Simulation summary

AgCd2GaSe3S (Cm) by PBEsol -> directionally averaged hole effective mass (harmonic mean) 0.185 mₑ, shear modulus (VRH average) 17.49 GPa, Young's modulus (Voigt–Reuss–Hill average) 47.66 GPa, maximum zone-centre vibrational frequency of the computational cell 317.5 cm-1, mixing enthalpy with respect to I-42m AgCd$_{2}$GaS$_{4}$ and I-42m AgCd$_{2}$GaSe$_{4}$ 2.599 meV/atom, Poisson's ratio (Voigt–Reuss–Hill average) 0.363
NaScCdCl$_{6}$ (P3, No. 143) by MGGAC (remark: doubtful) -> directionally averaged hole effective mass (harmonic mean) 2.018 mₑ
BSiSbN4 (R3) by PBEsol -> directionally averaged hole effective mass (harmonic mean) 1.500 mₑ
CdMgSSe (Pm, No. 6) by r2SCAN -> directionally averaged hole effective mass (harmonic mean) 0.515 mₑ, maximum zone-centre vibrational frequency of the computational cell 331.6 cm-1
Ag$_{2}$SCl$_{6}$ (C2/m, No. 12) by HLE17 -> directionally averaged hole effective mass (harmonic mean) 2.360 mₑ
MoZnInF$_{6}$ (P312, No. 149) by r2SCAN -> directionally averaged hole effective mass (harmonic mean) 3.146 mₑ, maximum local spin moment 1.994 μB
K$_{2}$NaNbO$_{4}$ (I-4, No. 82) by PBEsol (remark: doubtful) -> directionally averaged hole effective mass (harmonic mean) 4.250 mₑ
LuAlTa$_{2}$O$_{8}$ (Cmmm, No. 65) by MS1 -> directionally averaged hole effective mass (harmonic mean) 2.869 mₑ
GaAsO$_{4}$ (Cmmm, No. 65) by r2SCAN -> directionally averaged hole effective mass (harmonic mean) 1.335 mₑ, shear modulus (VRH average) 125.2 GPa, Young's modulus (Voigt–Reuss–Hill average) 315.9 GPa, Poisson's ratio (Voigt–Reuss–Hill average) 0.262, longitudinal wave speed c$_{L}$ in a polycrystal 8.016 km s⁻¹, transverse elastic wave velocity in the polycrystal 4.556 km s⁻¹
SrAl$_{2}$C$_{2}$ (P-3m1, No. 164) by r2SCAN+SOC -> directionally averaged hole effective mass (harmonic mean) 0.459 mₑ
Rb$_{2}$CsKAg$_{4}$Te$_{4}$ (C2/m, No. 12) by PBEsol+D3 -> directionally averaged hole effective mass (harmonic mean) 0.156 mₑ
KBaBi (F-43m, No. 216) by TASK (remark: doubtful) -> directionally averaged hole effective mass (harmonic mean) 1.436 mₑ
RbTlGe$_{2}$Cl$_{6}$ (R3, No. 146) by mTASK -> directionally averaged hole effective mass (harmonic mean) 0.328 mₑ
Sr$_{2}$CdPbS$_{4}$ (P2/m, No. 10) by rev-vdW-DF2 -> directionally averaged hole effective mass (harmonic mean) 0.566 mₑ
Ga$_{5}$PAsSb$_{3}$ (Imm2, No. 44) by r2SCAN -> directionally averaged hole effective mass (harmonic mean) 0.088 mₑ
Cd2HgZn2S5 (R3m) by PBEsol -> directionally averaged hole effective mass (harmonic mean) 0.320 mₑ
Rb$_{2}$TaNbS$_{6}$ (Imm2, No. 44) by TM -> directionally averaged hole effective mass (harmonic mean) 0.927 mₑ
Pd3Nb2O8 (P-1) by r2SCAN (remark: doubtful) -> directionally averaged hole effective mass (harmonic mean) 1.605 mₑ
NaInTe2 (P-3m1) by BEEF-vdW -> directionally averaged hole effective mass (harmonic mean) 0.429 mₑ, shear modulus (VRH average) 12.08 GPa, Young's modulus (Voigt–Reuss–Hill average) 31.74 GPa, elastic stiffness coefficient c$_{11}$ 53.19 GPa, elastic stiffness coefficient c$_{12}$ 24.41 GPa
Li2SrTe2 (P-3m1) by PBEsol -> directionally averaged hole effective mass (harmonic mean) 0.403 mₑ, shear modulus (VRH average) 19.25 GPa, Young's modulus (Voigt–Reuss–Hill average) 47.91 GPa, elastic stiffness coefficient c$_{11}$ 55.66 GPa, elastic stiffness coefficient c$_{12}$ 16.95 GPa
RbGaC2O6 (R-3) by r2SCAN+D3(BJ) (remark: doubtful) -> directionally averaged hole effective mass (harmonic mean) 4.304 mₑ
K$_{2}$LiIrCl$_{6}$ (I4/m, No. 87) by PBEsol (remark: doubtful) -> directionally averaged hole effective mass (harmonic mean) 3.369 mₑ
Ga$_{4}$AlP$_{4}$Sb (Imm2, No. 44) by r2SCAN -> directionally averaged hole effective mass (harmonic mean) 0.309 mₑ
Al$_{5}$P$_{3}$O$_{3}$ (Pmm2, No. 25) by LDA -> directionally averaged hole effective mass (harmonic mean) 0.394 mₑ
MoIn$_{2}$SbO$_{8}$ (Cmmm, No. 65) by r2SCAN-L (remark: not the ground state) -> directionally averaged hole effective mass (harmonic mean) 0.957 mₑ, maximum local spin moment 0.851 μB
CsRbNa$_{2}$ZrTiO$_{6}$ (Amm2, No. 38) by PBEsol (remark: doubtful) -> directionally averaged hole effective mass (harmonic mean) 1.576 mₑ
Rb$_{2}$ZnGeTe$_{4}$ (I-42m, No. 121) by rSCAN -> directionally averaged hole effective mass (harmonic mean) 0.682 mₑ
CaPdO$_{3}$ (P6$_{3}$mc, No. 186) by MS1 -> directionally averaged hole effective mass (harmonic mean) 2.144 mₑ
FrAuS (Cmcm, No. 63) by r2SCAN+rVV10 -> directionally averaged hole effective mass (harmonic mean) 0.308 mₑ
Sr$_{2}$CdO$_{3}$ (Imm2, No. 44) by PBEsol (remark: doubtful) -> directionally averaged hole effective mass (harmonic mean) 1.230 mₑ
AuAl$_{3}$As$_{2}$Se$_{2}$ (P-4m2, No. 115) by PBEsol+U -> directionally averaged hole effective mass (harmonic mean) 0.191 mₑ
Li$_{3}$SO$_{4}$F (P-43m, No. 215) by TPSS (remark: doubtful) -> directionally averaged hole effective mass (harmonic mean) 5.110 mₑ